Calculated properties

Formula, Symmetry, Functional, Formation energy from the elements [eV/atom]
InHCl, I4/mmm, DFT (LDA), -0.64